Calculated properties

* Y3ZnGe2 (Pnma): DFT-r2SCAN Ge 4p electron count per atom (filled states) 3.4, DOS-weighted average of E − E_F over occupied Ge 4p states -2.39 eV
* IrNiZr₂ (Amm2, No. 38): DFT-r2SCAN ρλ figure of merit along the worst transport axis 15.5 ×10⁻¹⁶ Ω m²
* Ga₈Cu₃Pt₂ (Cmmm, No. 65): DFT-r2SCAN optical absorption per unit volume of a small spherical particle in water between 400 and 700 nm 13 μm²/μm³, optical absorption per unit volume of a small spherical particle in water between 700 and 1350 nm 3.9 μm²/μm³
* Bi₂NiNb₄ (I4/mcm, No. 140): DFT-r2SCAN density of states at the Fermi level 0.88 per eV per atom
* Mn2SiO4 (Pnma): r2SCAN+U largest magnetic moment from the spin density integrated over an atomic sphere 4.26 Bohr magnetons, average spin splitting in the highest 1 eV of occupied states 0.018 eV, mean spin-splitting energy over the first 1 eV of the unoccupied bands 0.005 eV, energy of the lowest competing magnetic order relative to the lowest altermagnetic order 1.6 meV per magnetic atom; vs measured: ordered moment = 5 μB (orthorhombic, for Mn, 4.2 K)
* Sc3Au4Al2 (C2/m): DFT-r2SCAN Sc 3d electron count per atom (filled states) 1.8, DOS-weighted average of E − E_F over occupied Sc 3d states -2.25 eV, Au 5d electron count per atom (filled states) 9.6, DOS-weighted average of E − E_F over occupied Au 5d states -5.35 eV, Al 3p electron count per atom (filled states) 2.7, DOS-weighted average of E − E_F over occupied Al 3p states -3.21 eV
* AlNiLa₃S₇ (P6₃, No. 173): DFT-r2SCAN largest magnetic moment from the spin density integrated over an atomic sphere 1.39 Bohr magnetons, average spin splitting in the highest 1 eV of occupied states 0.015 eV, mean spin-splitting energy over the first 1 eV of the unoccupied bands 0.007 eV, energy of the lowest competing magnetic order relative to the lowest altermagnetic order 0.2 meV per magnetic atom
* Ba3(BO3)2 (C2/m): DFT-r2SCAN Ba 5p electron count per atom (filled states) 5.9, occupied Ba 5p band centre relative to the VBM -10.91 eV, B 2p electron count per atom (filled states) 1.1, occupied B 2p band centre relative to the VBM -3.82 eV, O 2p electron count per atom (filled states) 5.2, occupied O 2p band centre relative to the VBM -2.23 eV
* MnCo₂Si (P4/mmm, No. 123): DFT-r2SCAN magnetization 1.33 T, spin polarization ratio at the Fermi level 100 %; vs measured: MnCo2Si (full Heusler, Fm-3m): saturation magnetisation = 1.27 T
* GaScBa₂Te₅ (Cmc2₁, No. 36): r2SCAN+rVV10 CBM effective mass 0.31 m0
* Ca₃Sr₄ (I4/mmm, No. 139): DFT-r2SCAN NN Ca–Ca separation 3.86 angstrom, minimum Sr–Ca interatomic distance 4.00 angstrom
* IrCsO₃ (P6₃/mmc, No. 194): DFT-r2SCAN mean atomic volume 18.2 Å³/atom
* Sc7Cl12 (R3): DFT-r2SCAN E_f -2.10 eV/atom
* BaPt(CN)₄·4H₂O (C2/c, No. 15): r2SCAN+rVV10 minimum O–H interatomic distance 0.97 angstrom, minimum C–N interatomic distance 1.16 angstrom, minimum Pt–C interatomic distance 1.97 angstrom, minimum Ba–O interatomic distance 2.83 angstrom
* Mn₃Mo₃C (Fd-3m, No. 227): DFT-r2SCAN local magnetic moment on Mo -0.15 Bohr magnetons, local magnetic moment on C 0.04 Bohr magnetons
* La5AgTi2O7S5 (Pnma): DFT-r2SCAN conduction-band density-of-states effective mass 8.8 m0, effective density of states in the conduction band at 300 K 6.5e+20 cm⁻³, energy of the next conduction band above the lowest one 0.00 eV, hole mass 2.0 m0, hole DOS mass m_dh 1.6 m0, hole effective density of states (Nv) at 300 K 5e+19 cm⁻³
* CsTl2BiI6 (R3): r2SCAN+rVV10 mean Bader basin volume V_Bader of Cs 41.8 Å^3, mean Bader basin volume V_Bader of Tl 33.7 Å^3, mean Bader basin volume V_Bader of Bi 24.8 Å^3, mean Bader basin volume V_Bader of I 54.4 Å^3
* Rb2Mn2C12O12·2H2O (P21/c): r2SCAN+rVV10 distance to the convex hull 123 meV per atom, E_coh 5.56 eV/atom, calculated density 2.88 g cm⁻³
* AlYb₂Si₂ (P4/mbm, No. 127): DFT-r2SCAN unscreened plasma frequency 2.66 eV, RMS Fermi velocity 2.47 ×10⁵ m/s, product of electrical resistivity ρ and carrier mean free path λ 18.8 ×10⁻¹⁶ Ω m², lowest plasma frequency ω_p 2.62 eV, maximum plasma frequency 2.68 eV, ρλ product along the best axis 18.1 ×10⁻¹⁶ Ω m²
* Ir₅TaTi₆ (Cmmm, No. 65): DFT-r2SCAN Ti-3d N(E_F) per eV per Ti atom 0.51, Ta-5d N(E_F) per eV per Ta atom 0.23, Ir-5d N(E_F) per eV per Ir atom 0.33
* CaPbGeBr6 (P-31c): r2SCAN+rVV10 V_zz at the Ge nucleus 0.27 ×10²¹ V/m², Ge-site field-gradient asymmetry parameter 0.00, magnitude of the Ge quadrupole coupling constant 1.30 MHz, position of the highest-frequency peak in the germanium NQR spectrum 0.217 MHz, V_zz at the Br nucleus 18.2 ×10²¹ V/m², Br-site field-gradient asymmetry parameter 0.88
* BiIn₂Pd₈ (C2/m, No. 12): DFT-r2SCAN mean Bader basin volume V_Bader of Pd 16.8 Å^3, mean Bader basin volume V_Bader of In 15.0 Å^3, mean Bader basin volume V_Bader of Bi 19.1 Å^3
* Ba2BiF8 (Imm2): DFT-r2SCAN mean Bader basin volume V_Bader of Ba 22.2 Å^3, mean Bader basin volume V_Bader of Bi 14.6 Å^3, mean Bader basin volume V_Bader of F 13.6 Å^3
* Hg2MoO3(SeO3) (Pbcm): DFT-r2SCAN Hg 5d electron count per atom (filled states) 9.9, occupied Hg 5d band centre relative to the VBM -4.94 eV, Mo 4d electron count per atom (filled states) 3.4, occupied Mo 4d band centre relative to the VBM -4.49 eV, Se 4p electron count per atom (filled states) 2.1, occupied Se 4p band centre relative to the VBM -5.08 eV